First-principles data

r2SCAN with the gap of HSE06, with independent particles gives TlScS2 [P63/mmc] a 193 nm k value of the film of 2.43 and a film refractive index at 193 nm of 1.84.
r2SCAN, with independent particles gives MnPd15Au4 [P4/mmm] a 193 nm k value of the film of 1.46 and a film refractive index at 193 nm of 1.10.